DFT results

## orthorhombic GaAl<sub>2</sub>B<sub>2</sub>N<sub>5</sub> (Imm2, No. 44)
optPBE-vdW results
compression modulus: 233 GPa

## trigonal KIrSe<sub>2</sub> (P-3m1, No. 164)
GAM results
compression modulus: 52 GPa

## orthorhombic CsCuS (Cmcm, No. 63)
PBEsol results
compression modulus: 18 GPa

## trigonal ScGaAlN<sub>3</sub> (P3m1, No. 156)
PET-MAD-S 1.6 (machine-learned potential) results
compression modulus: 236 GPa